Simulation summary

compound  system  method  remark  result
gaseous TiCl(NEtMe)  name: chloro(ethylmethylamido)titanium  ωB97M-V//ωB97X-D3(BJ)  not checked against measurements  adiabatic ionization energy 6.36 eV
a shorted capacitor of polar (Pca21) Hf0.5Zr0.5O2 (001) between Mo(110) electrodes  8 cation planes thick, ordered alloy, bcc Mo strained to fit the film, abrupt single-domain model, polarization counted from cubic fluorite, with 1/2 O added and 1/2 H added for each outermost cation at its top interface, at the top electrode  PBEsol with a finer k-mesh on r²SCAN+rVV10 geometries  the same calculation in r2SCAN+rVV10 missed its lab check; includes any change in the interface's bonding  change in the electron barrier on polarization switching (pointing away from the electrode minus toward it) 0.27 eV
removal of one oxygen atom from an isolated SiOI$_2$ molecule to leave SiI$_2$  -  CCSD(T)//ωB97X-D3(BJ)  not checked against measurements  bond dissociation energy at 0 K 5.50 eV
one Mo atom on defect-free freestanding single-layer 1H-MoSe$_2$  -  rev-vdW-DF2 on r²SCAN+rVV10 geometries  not checked against measurements; a trap on the path costs more to leave; assumes that the spin changes freely  barrier to pass through the sheet from where it lands 0.19 eV
gallium mononitride  iron at the gallium position (FeGa), chemical potentials referenced to the elemental phases  r²SCAN with HSE06 band edges  not checked against measurements  formation energy with Fermi level in mid gap 1.60 eV; most stable charge with Fermi level in mid gap 0.00 e
amorphous multicomponent oxide with In, Ga and Zn cations in a mole ratio of 3:1:1  In atom (bonded to 5 O; 3.62 Å from the defect) at an O vacancy holding one H (charge -1; as H on metal; the missing O was bonded to 3 In; nearest metals In at 1.8 Å, In at 2.0 Å, In at 2.5 Å, Zn at 2.6 Å and In at 3.6 Å)  r²SCAN  not checked against measurements; a learned potential made the glass; metals trap two of the electrons, and in HSE06 such forms are almost never as stable as charge +1; without the cell's charged background, about 0.2 eV higher per unit of positive charge; with the core hole its sign may differ  initial-state In 1s binding-energy shift (relative to its element's mean in the defect-free film) 0.07 eV; initial-state In 1s binding-energy shift (relative to the same atom without the defect) -0.09 eV
low-density amorphous structure of InGaZnO$_4$ at 4.75 grams per cubic centimetre  Zn atom (bonded to 4 O; 3.17 Å from the defect) at an O vacancy holding one H (charge +1; as H on metal; the missing O was bonded to 3 In; nearest metals In at 1.9 Å, In at 2.1 Å, In at 2.1 Å, Zn at 3.2 Å and Zn at 3.4 Å)  HSE06 on r²SCAN geometries  such values missed their lab check; a learned potential made the glass  quadrupole coupling C_Q of ⁶⁷Zn 28.0 MHz
process H$_2$CN(g) + e⁻ → HCN(g) + H⁺(g) + 2e⁻  parent molecule: methaniminyl radical  B2GP-PLYP-D3(BJ)//ωB97X-D3(BJ)  not checked against measurements  thermochemical threshold energy at 0 K 14.59 eV
perovskite polymorph of SrSnO$_3$  pseudomorphic (111) layer, equibiaxial strain +2%, crystal symmetry P21/c, pseudocubic axis convention a ≤ b ≤ c  GGA-PBEsol  the same calculation in r2SCAN+rVV10 missed its lab check; r2SCAN+rVV10 missed a lab check of how strain shifts anatase's soft mode  soft-mode frequency along a 144 cm-1; soft-mode frequency along b 144 cm-1; soft-mode frequency along c 117 cm-1; soft-mode share of the ionic permittivity along a 0.12; soft-mode share of the ionic permittivity along b 0.12; soft-mode share of the ionic permittivity along c 0.13
bare (100) face of TiN  C atom (bonded to 3 C, and to Ti of the surface) of intact adsorbed benzaldehyde, surface coverage 0.86 nm⁻²  RPBE ΔSCF on r²SCAN+rVV10 geometries  not checked against measurements  core-level C 1s binding-energy shift (relative to C bonded to 3 C in gaseous benzaldehyde, after adding the adsorbate-free surface's work function) -3.05 eV
the aqueous oxidation of the Si-Si bond of SiH(SiH3)F-SiH3 (a cluster model of silicon) by HO2⁻  3 further explicit waters, etchant at 1 mol/L, multistep oxidation  PBE0-D3(BJ)/SMD//B3LYP-D4  this method missed its lab check  Gibbs energy of the fourth transition state relative to the separated reactants (Si-O forms, Si-Si breaks, O-O breaks and H transfer, 25 °C) -10.4 kJ/mol; Gibbs energy of the product complex relative to the separated reactants (25 °C) -520.0 kJ/mol
H-precovered Si(001)-(2×1), reaction site excepted, with one Ge atom as the nearest non-bonded top-layer neighbour of like type  reaction Cl* + H* → HCl(g) (recombinative desorption) at the two atoms of one dimer (Si-Cl and Si-H), surface cell area 2.36 nm²  rev-vdW-DF2//r²SCAN+rVV10  r2SCAN+rVV10 missed its lab check on barriers; a lower path may exist; no saddle was found  activation barrier 2.82 eV
O adatom on free-standing monolayer GaSe  -  dielectric-dependent range-separated hybrid r²SCAN  a charge is only barely stable  most stable charge with Fermi level in mid gap 0.00 e; highest stable charge 0.00 e; lowest stable charge -2 e
dissociative electron ionisation of isolated MoF(NH$_2$) (products: MoF, NH$_2$⁺, 2 e⁻)  -  r²SCAN-D4//ωB97X-D3(BJ)  not checked against measurements  thermochemical threshold energy at 0 K 14.45 eV
Cl$_2$ adsorption on fluorinated monoclinic HfO$_2$(001), bridging F coverage 7.6 nm⁻²  associative (non-dissociative) adsorption at 0.95 nm⁻²  r²SCAN+rVV10  not checked against measurements; one of several forms of this termination; the surface is metastable, as it has a lower form  adsorption energy (negative if bound) -0.63 eV
CoCp(CO)2 adsorbed on bare Ni(111)  associative (non-dissociative) adsorption at 1.20 nm⁻²  r²SCAN+rVV10  -  net Bader charge on the adsorbate -0.88 e; work function change on adsorption -0.87 eV; magnitude of the adsorbate's Hirshfeld spin moment 0.09 μB